DFT results

At the DFT-PBEsol level, K3RbAg2Sb2 (Pm) (remark: without LO-TO splitting) shows a highest phonon wavenumber at q = 0 (without LO–TO splitting) of 196 cm^-1.
According to DFT-PBEsol, Ca4TeSeF4 (Cmmm, no. 65) (remark: without LO-TO splitting) has a highest phonon wavenumber at q = 0 (without LO–TO splitting) of 370 cm^-1.